First-principles data

* methylated amorphous SiO2 (a model of SiOCH), with 2.8 Si-CH3 and 1.4 OH per nm², reaction O-[C3H9Si]* + Ru(EtCp)2 → O-Ru(EtCp)* + [C3H9Si]EtCp (Ru(EtCp)2 = bis(ethylcyclopentadienyl)ruthenium) at a full inhibitor layer of hexamethyldisilazane (bound by SiMe3(NHSiMe3) + H* → SiC3H9* + SiC3H11N; 0.7 per nm²), 1.45 nm² cell, gas at 10 Pa: transition-state theory on ωB97M-V//r2SCAN+rVV10 (remark: not checked against measurements; from a constrained structure, not a true saddle; one patch of a glass that a learned potential made; the final products' energy is unknown; the slab may have a lower form; with estimated vibrations) log10(r_net / s⁻¹) per site at 150 °C, competing reactions neglected -44.6, log10(r_net / s⁻¹) per site at 250 °C, competing reactions neglected -36.3, log10(r_net / s⁻¹) per site at 350 °C, competing reactions neglected -30.6
* (0001) surface of β-Si3N4 with 6.0 OH and 6.0 NH groups per square nanometre, reaction O-H* + Ru(acac)2(CO)2 → O-Ru(acac)(CO)2* + Hacac (Ru(acac)2(CO)2 = bis(acetylacetonato)dicarbonylruthenium), surface cell area 1.50 nm², p = 10 Pa: transition-state theory on rev-vdW-DF2//r2SCAN+rVV10 (remark: this method missed its lab check on sticking probabilities; the saddle may be that of another motion; the slab has a lower form) log10(r_net / s⁻¹) per site at 150 °C, competing reactions neglected -8.3, log10(r_net / s⁻¹) per site at 250 °C, competing reactions neglected -7.2, log10(r_net / s⁻¹) per site at 350 °C, competing reactions neglected -6.5, log10(r_net / s⁻¹) per site at 450 °C, competing reactions neglected -5.9
* bare ruthenium(0001), reaction Ru(tmm)(CO)3 → Ru(tmm)(CO)2* + CO* (Ru(tmm)(CO)3 = tricarbonyl(trimethylenemethane)ruthenium) at a full inhibitor layer of thiophene (bound by thiophene → C4H4S*; 2.5 per nm²), less one molecule per cell,, surface cell area 1.57 nm², p = 10 Pa: transition-state theory on optB88-vdW//r2SCAN+rVV10 (remark: not checked against measurements; from a constrained structure, not a true saddle; the inhibitors move aside, over an unknown barrier; the top may be a constrained point on the way into the layer; with estimated vibrations) log10(r_net / s⁻¹) per site at 150 °C, competing reactions neglected 2.2, log10(r_net / s⁻¹) per site at 250 °C, competing reactions neglected 1.6, log10(r_net / s⁻¹) per site at 350 °C, competing reactions neglected 0.9
* bare tungsten(110), reaction [C4H7O]* + HfCl4 → Cl* + [C4H7O]HfCl3* at a full inhibitor layer of butanoic acid (bound by nPrCOOH → C4H7O* + O* + ½ H2; 4.0 per nm²), surface cell area 1.48 nm², p = 10 Pa: transition-state theory on r2SCAN+rVV10 (remark: not checked against measurements; the product can fall back, so it assumes a further step that takes 1 s; with estimated vibrations) log10(r_net / s⁻¹) per site at 150 °C, competing reactions neglected -6.7, log10(r_net / s⁻¹) per site at 250 °C, competing reactions neglected -6.9, log10(r_net / s⁻¹) per site at 350 °C, competing reactions neglected -8.0
* a-Al2O3 with an OH site density of 7.2 sites/nm², reaction O-H* + Ru(tmm)(CO)3 → O-Ru(CO)3(tmm·H)* (Ru(tmm)(CO)3 = tricarbonyl(trimethylenemethane)ruthenium) at a full inhibitor layer of butylphosphonic acid (bound by BuPO3H2 + OH* → PC4H10O3* + H2O; 5.4 per nm²), less one molecule per cell,, surface cell area 1.11 nm², p = 10 Pa: transition-state theory on r2SCAN+rVV10 (remark: not checked against measurements; from a constrained structure, not a true saddle; one patch of a glass that a learned potential made; the final products' energy is unknown; the reference layer relaxed to a lower form; the slab has a lower form; with estimated vibrations) log10(r_net / s⁻¹) per site at 150 °C, competing reactions neglected -79.3, log10(r_net / s⁻¹) per site at 250 °C, competing reactions neglected -64.5, log10(r_net / s⁻¹) per site at 350 °C, competing reactions neglected -54.4
* bare copper(111), reaction SiH3(NiPr2) → C6H16NSi* + H* (by C-H scission; SiH3(NiPr2) = (diisopropylamino)silane) at a full inhibitor layer of butanethiol (bound by BuSH → C4H9S* + ½ H2; 6.1 per nm²), surface cell area 1.48 nm², p = 10 Pa: transition-state theory on r2SCAN+rVV10 (remark: not checked against measurements; a surface atom is drawn up, over an unknown barrier; from a constrained structure, not a true saddle; the final products' energy is unknown; with estimated vibrations) log10(r_net / s⁻¹) per site at 150 °C, competing reactions neglected -60.1, log10(r_net / s⁻¹) per site at 250 °C, competing reactions neglected -48.8, log10(r_net / s⁻¹) per site at 350 °C, competing reactions neglected -41.2
* bare a-HfO2, reaction HfCl4 → HfCl3* + Cl* at a full inhibitor layer of (dimethylamino)trimethylsilane (bound by SiMe3(NMe2) → SiC3H9* + C2H6N*; 0.8 per nm²), surface cell area 1.19 nm², p = 10 Pa: transition-state theory on optB88-vdW//r2SCAN+rVV10 (remark: not checked against measurements; from a constrained structure, not a true saddle; one patch of a glass that a learned potential made; the product can fall back, so it assumes a further step that takes 1 s; with estimated vibrations) log10(r_net / s⁻¹) per site at 150 °C, competing reactions neglected 2.4, log10(r_net / s⁻¹) per site at 250 °C, competing reactions neglected 2.0, log10(r_net / s⁻¹) per site at 350 °C, competing reactions neglected 1.6
* amorphous MoO3 with 4.1 OH per nm² (a model of molybdenum's native oxide), reaction [C6H5N]H* + MoO2Cl2 → [C6H5N]MoO2Cl* + HCl at a full inhibitor layer of aniline (bound by aniline + OH* → C6H6N* + H2O; 2.7 per nm²), less one molecule per cell,, 1.46 nm² cell, gas at 10 Pa: transition-state theory on optB88-vdW//r2SCAN+rVV10 (remark: not checked against measurements; a structure isn't fully relaxed; from a constrained structure, not a true saddle; one patch of a glass that a learned potential made; with estimated vibrations) log10(r_net / s⁻¹) per site at 250 °C, competing reactions neglected -4.8, log10(r_net / s⁻¹) per site at 400 °C, competing reactions neglected -3.8, log10(r_net / s⁻¹) per site at 550 °C, competing reactions neglected -3.1
* bare TiN(100) surface, reaction HfCl4 → HfCl3* + Cl* at a full inhibitor layer of bis(dimethylamino)dimethylsilane (bound by SiMe2(NMe2)2 → SiC4H12N* + C2H6N*; 1.1 per nm²), surface cell area 1.78 nm², p = 10 Pa: transition-state theory on r2SCAN+rVV10 (remark: not checked against measurements; includes a rearrangement of the surface; its electronic state is in doubt; other bonds change too; the product can fall back, so it assumes a further step that takes 1 s; with estimated vibrations) log10(r_net / s⁻¹) per site at 150 °C, competing reactions neglected -4.3, log10(r_net / s⁻¹) per site at 250 °C, competing reactions neglected -3.3, log10(r_net / s⁻¹) per site at 350 °C, competing reactions neglected -2.6